Q: What does RPBE+D3(BJ) give for a 2D form of BiInSe3 (R3m) (3 layers) (remark: doubtful)?
A: The ionization energy is 4.91 eV.

Task: estimate the PBE+D4 result for a 2D form of Ga2SeS.
Answer: ionization energy 5.96 eV

Q: What does DFT (PBEsol) give for the (110) surface of zinc-blende AlP (F-43m) (11.6 Å film)?
A: The ionization energy is 5.74 eV.

Q: What does DFT (PBE) give for the (11-20) CdZnTe2 surface (P3m1) (6.6 Å film)?
A: The ionization energy is 5.43 eV.

Q: What does HSE06@PBE give for the (0 1 0) MgCdHgTe3 surface (Imm2) (9.2 Å film)?
A: The ionization energy is 5.73 eV.

Q: What does DFT (PBE) give for the (11-20) surface of CdZnS2 (R3m) (5.9 Å film)?
A: The ionization energy is 5.92 eV.

Q: What does DFT (PBEsol) give for the (1 0 0) Mg2SnSiN4 surface (I-4) (4.7 Å film)?
A: The ionization energy is 4.44 eV.

As measured, Na3Sb (P63/mmc) has an ionisation energy of 3.1 eV (film, photoelectric threshold energy, photoemission threshold).
Q: What does DFT (PBE) give for the (0001) Na3As-type Na3Sb surface (9.5 Å film)?
A: The ionization energy is 2.87 eV.

Q: What does DFT-LDA give for the (11-20) surface of SnSi3 (P3m1) (6.0 Å film, hydrogen-capped)?
A: The ionization energy is 5.19 eV.

Q: What does rVV10 give for a 2D form of orthorhombic PdS2 (Pbca) (4 layers)?
A: The ionization energy is 5.08 eV.

Q: What does r2SCAN meta-GGA give for the (0 1 0) Y2O3 surface (Pccn) (6.1 Å film)?
A: The ionization energy is 5.95 eV.

Q: What does DFT-LDA give for the (11-20) B3P2Sb surface (P3m1) (6.8 Å film)?
A: The ionization energy is 5.10 eV.

When GaN (P63mc) is measured, the ionisation energy is 7.5 eV (p-type; sum of electron affinity and band gap).
Q: What does HSE06@PBE give for the (10-10) wurtzite GaN surface (P63mc) (8.3 Å film)?
A: The ionization energy is 6.54 eV.

Task: estimate the DFT (PBE) result for the (11-20) surface of SnGeSeTe (R3m) (8.4 Å film).
Answer: ionization energy 4.60 eV

Task: estimate the DFT (PBE) result for the (1 0 0) Te8S surface (C2) (3.7 Å film).
Answer: ionization energy 4.70 eV

Task: estimate the HSE06 hybrid DFT result for the (11-20) PbSnTe2 surface (R-3m) (4.6 Å film).
Answer: ionization energy 4.94 eV

Q: What does DFT (PBE) give for the (11-20) surface of In4AlAs2Sb3 (R3m) (9.0 Å film)?
A: The ionization energy is 4.75 eV.

As measured, SnS2 (P-3m1) has an ionisation energy of 6.44 eV (single crystal, 300 K, slight surface contamination, possible band bending, XPS).
Task: estimate the HSE06@PBE result for the (110) surface of SnS2 (I-42d) (9.7 Å film).
Answer: ionization energy 7.27 eV

Q: What does DFT (PBEsol) give for the (11-20) Ga2AlP3 surface (P3m1) (7.7 Å film)?
A: The ionization energy is 5.50 eV.

Q: What does r2SCAN meta-GGA give for the (001) surface of PdSbTe (P213) (6.6 Å film)?
A: The ionization energy is 4.79 eV.

Q: What does r2SCAN meta-GGA give for the (11-20) surface of Al2PAs (R3m) (3.9 Å film)?
A: The ionization energy is 6.09 eV.

Task: estimate the DFT (PBE) result for a 2D form of Sn2PtS2Se4 (Cm) (1 layer).
Answer: ionization energy 5.69 eV

Q: What does DFT (PBE) give for a 2D form of SnGeSb4Te8?
A: The ionization energy is 4.61 eV.

Task: estimate the MS2 result for the (11-20) Li2ClBr surface (P3m1) (16.0 Å film).
Answer: ionization energy 7.46 eV